Simulation summary

compound, space group, functional, frequency of the lowest Γ-point optical mode (negative values denote imaginary frequencies) [cm-1]
K2TeCl3Br3, R3m, DFT-PBE, -42.78